compound; case; method; remark; non-dissociative adsorption energy (negative if bound) [eV]
amorphous SiO2 film surface with an areal OH density of 4.1/nm²; "HfI4 adsorbed on a full inhibitor layer of (dimethylamino)trimethylsilane (bound by SiMe3(NMe2) + H* → SiC3H9* + C2H7N; 2.8 per nm²), A = 1.45 nm² per cell"; r2SCAN+rVV10; "not checked against measurements; one patch of a glass that a learned potential made; the slab has a lower form"; -0.44